HSE06 run on Y3ZrO6 [R-3], (21-31) surface, ending in O over 2 O, from the bulk band edges finished: conduction band minimum below the vacuum level = 2.4 eV
r2SCAN run on Cr2FeSe4 (110) surface [C2/m], Se termination above Cr, from the bulk band edges finished: conduction band minimum below the vacuum level = 5.0 eV
r2SCAN run on Y2BaSi2O7F2 (10-3) surface [P-1], a half layer of O termination above a half layer of O and F, from the bulk band edges finished: conduction band minimum below the vacuum level = 1.5 eV
HSE06 run on Mg3Sn2O7 [Cmc21], (110) surface, ending in O over Sn, O and MgO, from the bulk band edges finished: conduction band minimum below the vacuum level = 3.7 eV
HSE06 run on cubic zinc thioindate (211) surface [Fd-3m], a half layer of InS2 termination above ZnInS2, from the bulk band edges finished: conduction band minimum below the vacuum level = 5.4 eV
r2SCAN+rVV10 run on GdRbS2 (0001) surface [R-3m], a half layer of Rb termination above S, from the bulk band edges finished: conduction band minimum below the vacuum level = -0.7 eV
r2SCAN run on zinc selenite (010) surface [Pbca], O termination above ZnO, from the bulk band edges finished: conduction band minimum below the vacuum level = 2.5 eV
r2SCAN+U run on Co3Sb4O6F6 (02-21) surface [R3], a half layer of O2F2 termination above Sb, from the bulk band edges finished: conduction band minimum below the vacuum level = 3.3 eV
HSE06 run on lanthanum oxytelluride (101) surface [I4/mmm], La termination above O, from the bulk band edges finished: conduction band minimum below the vacuum level = 0.3 eV
HSE06 run on chekhovichite (Bi2Te4O11), (011) face, O termination above BiTeO, O and TeO, from the bulk band edges finished: conduction band minimum below the vacuum level = 2.2 eV
HSE06 run on V2AuS4 (010) surface [Imm2], a half layer of Au termination above 2 S, from the bulk band edges finished: conduction band minimum below the vacuum level = 4.2 eV
HSE06 run on scandium orthoaluminate perovskite (100) surface, 2 O termination above Sc, from the bulk band edges finished: conduction band minimum below the vacuum level = 1.2 eV
HSE06 run on open-framework elemental silicon (Si24) [Cmcm], (010) face, Si termination above Si, from the bulk band edges finished: conduction band minimum below the vacuum level = 3.9 eV; vs expt.: Si (cubic, Fd-3m): electron affinity = 4.05 eV
r2SCAN+rVV10 run on AlCd2AgTe4 (110) surface [I-42m], AgAlTe2 termination above Te, from the bulk band edges finished: conduction band minimum below the vacuum level = 4.0 eV
HSE06 run on CuO2F3 (10-2) surface [P2/m], a half layer of Cu termination above OF, from the bulk band edges finished: conduction band minimum below the vacuum level = 8.1 eV
HSE06 run on BGO (bismuth orthogermanate), (110) face, O termination above a half layer of Bi, O and Ge, from the bulk band edges finished: conduction band minimum below the vacuum level = 2.4 eV